Computed values

PbO in Fm-3m; GGA-PBEsol; shear modulus (Hill average): 39.06 GPa; Young's modulus (Hill average): 103.8 GPa; elastic constant C11: 180.2 GPa; elastic constant C12: 60.65 GPa; elastic constant C44: 29.20 GPa; Poisson's ratio (Hill average): 0.328